Calculated properties

r²SCAN on r²SCAN+rVV10 geometries gives reacted SiF2 (turned into F2H2NSi (with NH2 from the slab, on Si)) on NH2/NH-terminated β-Si3N4(0001) with 6.0 NH2 nm⁻² and 6.0 NH nm⁻² (0.67 nm⁻² coverage) (remark: other products may be lower) a vacuum level (VL) shift due to the adsorbate, referenced to the adsorbate-free surface of 0.39 eV.
r²SCAN on r²SCAN+rVV10 geometries predicts that the adsorbed product of the step O-H* + SiH2(NHtBu)2 → O-SiH2(NHtBu)* + tBuNH2 on hydroxylated alpha-phase Al2O3 (0001) with 15.3 × 10¹⁴ bridging OH groups per cm² (0.73 nm⁻² coverage) (remark: the product may have lower forms) has a vacuum level (VL) shift due to the adsorbate, referenced to the adsorbate-free surface of 0.06 eV.
r²SCAN on r²SCAN+rVV10 geometries predicts that reacted GaEt3 (split into C4H10FGa (with F from the slab, with no bond to the surface) and C2H5 (on Si)) on Si(100)-(2×1) with two F atoms per dimer, one at each end (0.85 nm⁻² coverage) (remark: other products may be lower) has a vacuum level (VL) shift due to the adsorbate, referenced to the adsorbate-free surface of -1.15 eV.
r²SCAN on r²SCAN+rVV10 geometries predicts that intact adsorbed AlMe2Cl on hydroxylated monoclinic HfO2(-111) surface (2.3 terminal OH/nm², 2.3 bridging OH/nm²) (0.76 nm⁻² coverage) has a vacuum level (VL) shift due to the adsorbate, referenced to the adsorbate-free surface of 0.27 eV.
r²SCAN on r²SCAN+rVV10 geometries predicts that reacted GaMe3 (split into C2H6Ga (on O) and CH3 (on Si)) on am-SiO2 with a surface concentration of 4.1 Si-CH3 moieties per nm² (0.69 nm⁻² coverage) (remark: one small patch, and a learned potential made the glass; other products may be lower) has a vacuum level (VL) shift due to the adsorbate, referenced to the adsorbate-free surface of -0.28 eV.
r²SCAN on r²SCAN+rVV10 geometries predicts that intact adsorbed Mo(CO)6 on bare, unpassivated amorphous InGaZnO4 (0.86 nm⁻² coverage) (remark: one small patch, and a learned potential made the glass) has a vacuum level (VL) shift due to the adsorbate, referenced to the adsorbate-free surface of -0.57 eV.